DFT results

Q: What does r2SCAN with HSE06 band edges give for the point defect Zr_Ge in diamond-cubic Ge (chemical potentials referenced to the elemental phases) (remark: an unsure finite-size correction; not checked against measurements)?
A: The E_form (E_F at midgap) is 1.45 eV and the preferred defect charge q with the electron chemical potential at mid-gap is 0.00 e.

Q: What does DFT-HSE06 give for F on Se's site in wurtzite CdSe [P63mc] (with the pure elements as reservoirs) (remark: not checked against measurements)?
A: The E_form (E_F at midgap) is -1.68 eV, the preferred defect charge q with the electron chemical potential at mid-gap is 1 e and the ΔE_f(q = +1) with the Fermi energy at the VBM is -2.47 eV.

Task: estimate the r2SCAN with HSE06 band edges result for the point defect Na_i in c-BN (chemical potentials referenced to the elemental phases) (remark: a lower state may be missing; not checked against measurements).
Answer: E_form (E_F at midgap) 13.42 eV and preferred defect charge q with the electron chemical potential at mid-gap 1 e

Q: What does DFT-HSE06 give for Mo on Mg's site in MgAl2O4 spinel [Fd-3m] (with the pure elements as reservoirs) (remark: a hybrid suits this metal reservoir poorly; not checked against measurements)?
A: The E_form (E_F at midgap) is 5.30 eV, the preferred defect charge q with the electron chemical potential at mid-gap is 2 e, the ΔE_f(q = +4) with the Fermi energy at the VBM is -4.62 eV, the ΔE_f(q = +3) with the Fermi energy at the VBM is -3.47 eV, the ΔE_f(q = +2) with the Fermi energy at the VBM is -1.88 eV and the ΔE_f(q = +1) with the Fermi energy at the VBM is 2.10 eV.

Q: What does r2SCAN+rVV10 with HSE06 band edges give for the point defect Si_Se in 2H-MoSe2 (chemical potentials referenced to the elemental phases) (remark: not checked against measurements)?
A: The E_form (E_F at midgap) is 2.76 eV and the preferred defect charge q with the electron chemical potential at mid-gap is -1 e.

Task: estimate the rev-vdW-DF2 with HSE06 band edges result for the point defect Hf_Al in cubic AlSb [F-43m, No. 216] (chemical potentials referenced to the elemental phases) (remark: not checked against measurements).
Answer: E_form (E_F at midgap) 1.66 eV and preferred defect charge q with the electron chemical potential at mid-gap 1 e

Task: estimate the r2SCAN with HSE06 band edges result for the point defect H_C in diamond (C) (chemical potentials referenced to the elemental phases) (remark: not checked against measurements).
Answer: E_form (E_F at midgap) 5.17 eV and preferred defect charge q with the electron chemical potential at mid-gap -1 e

Task: estimate the rev-vdW-DF2 with HSE06 band edges result for P on O's site in tetragonal PbTiO3 [P4mm] (on the 1b site with 1 Ti neighbours at a mean 1.76 Å, with the pure elements as reservoirs) (remark: an unsure finite-size correction; a lower state may be missing; not checked against measurements).
Answer: E_form (E_F at midgap) 5.89 eV and preferred defect charge q with the electron chemical potential at mid-gap 7 e

Q: What does rev-vdW-DF2 with HSE06 band edges give for the point defect Mo_i in γ-InSe (chemical potentials referenced to the elemental phases) (remark: a lower state may be missing; not checked against measurements)?
A: The E_form (E_F at midgap) is 3.51 eV and the preferred defect charge q with the electron chemical potential at mid-gap is 2 e.

Task: estimate the rev-vdW-DF2 with HSE06 band edges result for In on Ge's site in α-GeTe [R3m] (with the pure elements as reservoirs) (remark: not checked against measurements).
Answer: E_form (E_F at midgap) -0.17 eV and preferred defect charge q with the electron chemical potential at mid-gap -1 e

Q: What does rev-vdW-DF2 with HSE06 band edges give for the point defect Gd_Nb in B-Nb2O5 (chemical potentials referenced to the elemental phases) (remark: the guest's 4f shell is frozen; not checked against measurements)?
A: The E_form (E_F at midgap) is 1.33 eV and the preferred defect charge q with the electron chemical potential at mid-gap is -2 e.

Q: What does rev-vdW-DF2 with HSE06 band edges give for the point defect C_Ge in cristobalite-like GeSe2 [I-42d, No. 122] (chemical potentials referenced to the elemental phases) (remark: not checked against measurements)?
A: The E_form (E_F at midgap) is 3.05 eV and the preferred defect charge q with the electron chemical potential at mid-gap is 0.00 e.

Task: estimate the DFT-HSE06 result for the point defect F_O in anatase TiO2 (chemical potentials referenced to the elemental phases) (remark: not checked against measurements).
Answer: E_form (E_F at midgap) -2.21 eV, preferred defect charge q with the electron chemical potential at mid-gap 1 e and ΔE_f(q = +1) with the Fermi energy at the VBM -4.05 eV

Task: estimate the r2SCAN with HSE06 band edges result for the point defect F_O in B-Ta2O5 [C2/c, No. 15] (Wyckoff position 8f, coordinated by 2 Ta at 1.92 Å on average, all Δμ = 0) (remark: not checked against measurements).
Answer: E_form (E_F at midgap) -1.52 eV and preferred defect charge q with the electron chemical potential at mid-gap 1 e

Q: What does rev-vdW-DF2 with HSE06 band edges give for Sb on Si's site in GeSi3 [P-4m2] (an ordered alloy, on the 2g site with 2 Si + 2 Ge neighbours at a mean 2.38 Å, with the pure elements as reservoirs) (remark: not checked against measurements)?
A: The E_form (E_F at midgap) is 0.77 eV and the preferred defect charge q with the electron chemical potential at mid-gap is 1 e.

Task: estimate the r2SCAN with HSE06 band edges result for the point defect Sb_Mg in sellaite (MgF2) (chemical potentials referenced to the elemental phases) (remark: not checked against measurements).
Answer: E_form (E_F at midgap) 6.49 eV and preferred defect charge q with the electron chemical potential at mid-gap 1 e